When a sheet of ZnSnCl6 (on the lattice of ZnGeCl6) is calculated with r²SCAN, the valence band maximum below the vacuum level is 8.15 eV. We ran LAK on a nanosheet of GST-124 (remark: doubtful) and found that its valence band maximum below the vacuum level is 4.95 eV. We ran GGA-PBE on a nanosheet of SrBi2O4 (-0.75% biaxial strain in its plane) and found that its valence band maximum below the vacuum level is 4.73 eV. When a nanosheet of ordered MoSe0.5Te1.5 (-1% uniaxial strain along a shortest lattice vector) is calculated with WC (remark: doubtful), the valence band maximum below the vacuum level is 5.11 eV. When a nanosheet of ordered AlSe0.5S0.5 (+3% biaxial strain in its plane) is calculated with r²SCAN, the valence band maximum below the vacuum level is 6.04 eV. We ran HSE on a nanosheet of BiSbSeTe2 (remark: doubtful) and found that its valence band maximum below the vacuum level is 5.22 eV. When a nanosheet of Ge2PBr (+2.4% uniaxial strain along a shortest lattice vector, other dimensions held) is calculated with GGA-PBE, the valence band maximum below the vacuum level is 5.52 eV. When a nanosheet of Bi2Sb2SeS2Te3 is calculated with GGA-PBE, the valence band maximum below the vacuum level is 5.40 eV.